DFT results

We ran DFT-r2SCAN on Ta2Au6Al [C2/m] and found that its formation energy per atom is -0.15 eV atom⁻¹.
We ran DFT-r2SCAN on SrY5ZnS5 [P4/nmm] and found that its formation energy per atom is -1.96 eV atom⁻¹.
We ran DFT-r2SCAN on Zr4Pb3C2 [P3m1] and found that its calculated density is 9.33 g cm⁻³, its energy above the lowest-energy combination of other phases is 107 meV per atom, its cohesive energy is 5.76 eV atom⁻¹ and its Fermi-level density of states is 0.34 per eV per atom.
When BaTmCuS3 [Cmcm] (light: sun, lifetime: 1, gap: HSE06, bands: semilocal) is calculated with AMSET (on r²SCAN's bands), the electron mobility in the cell is 25.5 cm²/(V s) and the hole mobility μ_p in the solar cell is 11.8 cm²/(V s).
When Bi8Ga14TiRuO36 [P2] is calculated with r²SCANh, the calculated band gap is 1.33 eV.
We ran r²SCAN+rVV10 on the (0001) face of aluminium monoselenide [P-62c] and found that its surface energy σ is 0.10 J m-2.
We ran DFT-r2SCAN on Ti25Pd27Sn26 [R3] and found that its V/N is 19.6 Å^3/atom.
When the (10-12) face of InGeAsO6 [P-31c] is calculated with band alignment in G0W0 (on r²SCAN's bands), the G0W0 ionization potential is 9.84 eV and the depth of the G0W0 conduction band minimum below the vacuum level at the most stable surface is 5.21 eV.